We ran r²SCAN on an O atom (bonded to 1 In, 1 Ga and 1 Zn; to 1 In, 2 Ga and 1 Zn without the defect; 2.70 Å from the defect) at interstitial H (charge -1; as H on metal; nearest metals Ga at 1.6 Å, Zn at 1.7 Å, In at 2.9 Å, Zn at 3.0 Å and Zn at 3.5 Å) in amorphous InGaZnO₄ (a-InGaZnO₄) (remark: not checked against measurements; a learned potential made the glass; usually not the lowest form at this charge; includes a lasting rearrangement of the glass; without the cell's charged background, about 0.2 eV higher per unit of positive charge; with the core hole its sign may differ) and found that its O 1s XPS binding energy shift (initial-state approximation) referenced to the mean of all O sites in the defect-free film is 0.02 eV and its initial-state oxygen 1s core-electron binding energy minus that of the same atom without the defect is -0.38 eV.